- AsCsRb2 (Fm-3m): SG4 lowest optical phonon at the zone centre (negative if imaginary) 47.80 cm⁻¹, birefringence (extraordinary less ordinary index) 0.000